{"compound": "YAuSi2", "space_group": "P21/m, monoclinic", "method": "DFT (r2SCAN)", "average Bader charge of Y [e]": 1.71, "average Bader charge of Au [e]": -1.36, "average Bader charge of Si [e]": -0.18}
{"compound": "Sr3ZnAl4O10", "space_group": "Pca21, orthorhombic", "method": "DFT (r2SCAN)", "me* along a [m0]": 0.43, "electron effective mass me* along the b direction [m0]": 0.44, "electron mass parallel to the c-axis [m0]": 0.44}
{"compound": "TiFe6Ge", "space_group": "P4/mmm, tetragonal", "method": "DFT (r2SCAN)", "average Bader volume of Ti [Å³]": 9.4, "average Bader volume of Fe [Å³]": 12.4, "average Bader volume of Ge [Å³]": 15.0}
{"compound": "BiNb3(PO4)6", "space_group": "R3, rhombohedral", "method": "DFT (r2SCAN)", "C11 [GPa]": 104, "C12 [GPa]": 30.5, "C13 [GPa]": 41.4, "C33 [GPa]": 70.8, "C44 [GPa]": 45.0, "C14 [GPa]": -14.8}